| Compound | Space group | Method | Magnetic moment per atom [μB/atom] |
|---|---|---|---|
| MnHfN₂ | P4/mmm | r2SCAN | 1.05 |
| AlB2-type ZrB2 | P6/mmm | PBE | 0.00 |
| LaOs3B2 | P6/mmm | r2SCAN | 0.00 |
| TaMnCo₂As₂ | P2₁/m | PBE | 0.00 |
| Na₃ZnO(PO₄) | Pna2₁ | HSE06 | 0.00 |
| NbO2I | Ama2 | r2SCAN+rVV10 | 0.00 |
| InAlP2 | Cm | HSEsol | 0.00 |
| LaLuS₃ | Pnma | PBE | 0.00 |
| Ca₂CdSnS₄ | Pmmm | vdW-DF-cx | 0.00 |
| Ti₂Nb₂As₃ | I2₁3 | PBEsol | 0.00 |
| BeMnO₃ | C2/m | r2SCAN+U | 0.00 |
| MgNi₂Cl₆ | Fdd2 | PBE | 0.00 |
| CaSiN₂ | Pna2₁ | HSE06 | 0.00 |
| MnTiO₃ | R3c | PBE+U | 0.00 |
| TlOCl | R3̄m | rev-vdW-DF2 | 0.00 |
| Y₃Pt₄Si₄ | Immm | r2SCAN | 0.00 |